formula & space group & case & method & remark & result \\
\hline
InGa5P3As3 & P3m1 & neutral Ga vacancy (site 5 of 5), 36-atom cell, from the pure elements & DFT-LDA & doubtful: it includes the strain energy of another functional's geometry & E_form 3.39 eV \\
tetragonal Ca₂Ag & I4/mcm, tetragonal & - & HSEsol+SOC & - & density of states within about 0.2 eV of the Fermi energy 0.611 states/eV per atom \\
In2S3 & Imm2 & (100) surface, 11.8 Å film & GGA-PBEsol & - & electron affinity (EA) 4.70 eV \\
CoAg & P-3m1 & - & r2SCAN+rVV10 & - & ΔH_f 0.34 eV/atom \\
orthorhombic Ta₅Mo & Cmmm, orthorhombic & (010)-oriented surface, thickness t = 6.9 Å & GGA-PBEsol & - & calculated electronic band gap 0.00 eV \\
wurtzite-derived Mg₂PN₃ & - & Ti_Mg center, on 1 of 12 sublattice sites & r²SCAN & - & substitution energy 1.39 eV \\
HfNb2N & P4/nmm & - & r2SCAN+SOC & - & density of states within about 0.2 eV of the Fermi energy 0.757 states/eV per atom \\
monoclinic CsK₂Cr₃Te₆ & C2/m, monoclinic & - & GGA-PBEsol & - & Voigt–Reuss–Hill shear modulus 20.94 GPa; E_VRH 52.80 GPa; maximum local spin moment 3.070 μ_B; mixing enthalpy with respect to R3̄m CsCrTe₂ and R3̄m KCrTe₂ 7.837 meV/atom; polycrystalline Poisson's ratio ν (Hill average) 0.261; longitudinal wave speed c_L in a polycrystal 3.483 km s⁻¹ \\
tetragonal Zr₄AuAs & P4/mcc, tetragonal & - & HSE12s+SOC & - & density of states within about 0.4 eV of the Fermi energy 0.642 states/eV per atom \\
tetragonal Ba₂CoGe₂O₇ & P4̄2₁m, tetragonal & neutral Hᵢ center, 24 atoms/cell & RS-DDH & - & calculated width of the largest electronic gap close to E_F 3.018 eV; calculated energy of the lowest unoccupied state relative to the highest occupied state 3.018 eV; total magnetic moment per cell 5 μ_B; maximum local spin moment 2.601 μ_B \\
monoclinic CdAl₄SbAs₂PSe & Pm, monoclinic & - & WC & doubtful: it includes the strain energy of another functional's geometry & mixing enthalpy with respect to Pm CdAl₄SbAs₃Se and Pm CdAl₄SbP₃Se -0.453 meV/atom \\
hexagonal Ti₁₀Al₃Sb₃ & P6̄2m, hexagonal & Sn_Sb center, on 1 of 6 sublattice sites & GGA-PBEsol & - & substitution energy 0.51 eV \\
monoclinic FePSe & P2₁/c, monoclinic & neutral v_P center, pure-element reservoirs, 48-atom supercell & GGA-PBEsol & doubtful & E_form 3.24 eV \\
trigonal Ta₂Pt₂Se₅Te₃ & P3m1, trigonal & neutral Se_Te center (site 2 of 3), 36 atoms/cell & HSE06+D3(BJ) & - & density of states within about 0.4 eV of the Fermi energy 0.322 states/eV per atom \\
Pd2Sn & Pnma & Pt substituting for Sn, 1 in 8 & r²SCAN & doubtful: the average over energy may be far from the value at the Fermi level itself, and can even change the other way & density of states within about 0.4 eV of the Fermi energy 0.358 states/eV per atom \\
cubic Sr₂RuH₆ & Fm3̄m, cubic & (111)-oriented surface, thickness t = 13.0 Å & r2SCAN+SOC & - & IP 3.34 eV \\
MgScInS4 & Imma & Cl substituting for S (next to 1 In, 1 Mg and 2 Sc), 1 in 16 & r²SCAN & - & calculated width of the largest electronic gap close to E_F 1.178 eV; calculated energy of the lowest unoccupied state relative to the highest occupied state 0.000 eV \\
hexagonal Lu₅Ge₃C & P6₃/mcm, hexagonal & neutral v_C center, 36 atoms/cell & r²SCAN & - & density of states within about 0.4 eV of the Fermi energy 0.315 states/eV per atom \\
rhombohedral Th₂S₂SeH₂ & R3̄m, rhombohedral & - & PET-OMat-S+D3(BJ) (machine-learned potential) & - & Voigt–Reuss–Hill shear modulus 30.37 GPa; E_VRH 76.34 GPa; elastic modulus C11 161.9 GPa; elastic modulus C12 49.35 GPa; elastic modulus C13 19.51 GPa; elastic modulus C33 52.16 GPa \\
wolframite-type indium vanadate & - & P_O center (2-fold site), with 12.5% phosphorus & HISS & doubtful & calculated width of the largest electronic gap close to E_F 2.012 eV \\
orthorhombic Zr₃FeN & Cmcm, orthorhombic & Co_Fe center, on 1 of 6 sublattice sites & r²SCAN & doubtful & maximum local spin moment 1.858 μ_B \\
triclinic Ag₅Al₂ & P1̄, triclinic & In_Al center, on 1 of 8 sublattice sites & r²SCAN & - & a-axis length 4.962 angstrom; lattice parameter b 6.869 angstrom; unit-cell edge length c 7.446 angstrom; ⟨d_NN⟩ (dopant site, 12-fold coordination) 2.926 angstrom; change in cell volume per atom 1.532 % \\
hexagonal Zr₄GaSnN₂ & P6̄m2, hexagonal & neutral v_N center, pure-element reservoirs, 32-atom supercell & optB88-vdW & doubtful: it includes the strain energy of another functional's geometry & E_form 4.63 eV \\
MnPt₂Ni₉ & - & (0001)-oriented slab, thickness ≈ 12 Å, indexed as {111} in the underlying cubic cell & GGA-PBEsol & - & density of states within about 0.2 eV of the Fermi energy 1.388 states/eV per atom; spin polarisation in the vicinity of the Fermi level -56.61 %; maximum local spin moment 3.391 μ_B \\